1. orthorhombic Pb3SeTe2(010) slab [Pmmn, #59], 9.5 Å thick film: PET-OMAD-S (machine-learned potential) γ_surf 0.24 J/m2
2. cubic AlCuPtZr(110) slab [F-43m, #216], 6.7 Å thick film: PET-OMAD-S (machine-learned potential) γ_surf 1.57 J/m2
3. VHfTaC3 [I4mm], (100) surface, 4.7 Å film: r2SCAN+rVV10 γ_surf 3.76 J/m2
4. tetragonal SnMgCs2Te4(100) slab [I-42m, #121], 9.0 Å thick film: PET-MAD-S 1.6+D3(BJ) (machine-learned potential) γ_surf 0.28 J/m2
5. HfAgGe2 [P4/nmm], (101) surface, 7.1 Å film: r2SCAN γ_surf 1.50 J/m2
6. rhombohedral ordered Ta0.5Nb0.5C(11-20) slab [R3m, #160], 7.7 Å thick film: r2SCAN γ_surf 3.53 J/m2
7. tetragonal Al5PdRh4(110) slab [P4/mmm, #123], 6.3 Å thick film: SevenNet-0 (machine-learned potential) γ_surf 1.73 J/m2
8. ScAsTe [P4/nmm], (100) surface, 9.7 Å film: r2SCAN+SOC (remark: doubtful: it includes the strain energy of another functional's geometry) γ_surf 0.87 J/m2
9. NpIr2Si2 [P4/nmm], (100) surface, 6.1 Å film: PET-OMat-S (machine-learned potential) (remark: not the ground state) γ_surf 1.71 J/m2
10. rhombohedral In4Ag2PdLa(10-10) slab [R-3m, #166], 5.4 Å thick film: PBEsol γ_surf 0.82 J/m2
11. orthorhombic CaZrO3 [Pnma], (001) surface, 5.6 Å film: MS1 (remark: doubtful: it includes the strain energy of another functional's geometry) γ_surf 1.07 J/m2
12. tetragonal Nb2TaSi2(101) slab [P4/mbm, #127], 12.3 Å thick film: PBEsol γ_surf 2.73 J/m2
13. Sr2SbSnP [P21/m], (010) surface, 4.4 Å film: r2SCAN γ_surf 0.53 J/m2
14. monoclinic SnCdO3(010) slab [P21/m, #11], 9.8 Å thick film: r2SCAN γ_surf 1.20 J/m2
15. tetragonal AgAuZr4(101) slab [P4/mmm, #123], 12.5 Å thick film: r2SCAN γ_surf 1.88 J/m2
16. orthorhombic FeZr3N(110) slab [Cmcm, #63], 6.2 Å thick film: PBEsol γ_surf 2.13 J/m2
17. orthorhombic SnPtS(100) slab [Pca21, #29], 9.2 Å thick film: MS0 (remark: doubtful: it includes the strain energy of another functional's geometry) γ_surf 1.09 J/m2
18. hexagonal SnCo3Ta2(10-10) slab [P63/mmc, #194], 4.3 Å thick film: HSE06 (remark: doubtful: it includes the strain energy of another functional's geometry) γ_surf 2.83 J/m2
19. Zr2PdGe2 [P4/mbm], (100) surface, 13.2 Å film: r2SCAN+D3(BJ)-ATM γ_surf 2.07 J/m2
20. hexagonal CrHf2B6(10-10) slab [P6/mmm, #191], 9.2 Å thick film: PBEsol γ_surf 3.29 J/m2
21. tetragonal RhFeTi4(110) slab [P4/mmm, #123], 8.5 Å thick film: HSE12+SOC (remark: doubtful: it includes the strain energy of another functional's geometry) γ_surf 2.44 J/m2
22. tetragonal Ni7HfAs2(100) slab [I4/mmm, #139], 5.6 Å thick film: HSE06 (remark: doubtful: it includes the strain energy of another functional's geometry) γ_surf 1.65 J/m2
23. rhombohedral MnSrF6(11-20) slab [R-3m, #166], 3.6 Å thick film: PBEsol+U γ_surf 0.34 J/m2
24. PtPd [P-6m2], (11-20) surface, 4.1 Å film: PET-OMAD-S (machine-learned potential) γ_surf 2.02 J/m2
25. tetragonal RhZrMg(100) slab [P4/nmm, #129], 6.5 Å thick film: PET-OMAD-S (machine-learned potential) γ_surf 1.59 J/m2
26. L21 GaRu2V(110) slab, 4.2 Å thick film: PBEsol γ_surf 2.49 J/m2
27. Ti2WRu [P4/mmm], (110) surface, 10.9 Å film: HSE06 (remark: doubtful: it includes the strain energy of another functional's geometry) γ_surf 2.96 J/m2
28. monoclinic PdIrSi2(010) slab [P21/m, #11], 3.5 Å thick film: LDA (remark: doubtful: it includes the strain energy of another functional's geometry) γ_surf 1.92 J/m2
29. monoclinic GaInTe3(001) slab [P21/c, #14], 11.0 Å thick film: r2SCAN γ_surf 0.29 J/m2
30. trigonal Ge3Si2C(11-20) slab [P3m1, #156], 3.7 Å thick film: HSE06 (remark: doubtful: it includes the strain energy of another functional's geometry) γ_surf 0.48 J/m2
31. monoclinic LaBa3S4(110) slab [P2/c, #13], 11.1 Å thick film: vdW-DF3-opt1 (remark: doubtful: it includes the strain energy of another functional's geometry) γ_surf 0.72 J/m2
32. monoclinic Al3InAsSb3(010) slab [Cm, #8], 10.8 Å thick film: LDA (remark: doubtful: it includes the strain energy of another functional's geometry) γ_surf 0.64 J/m2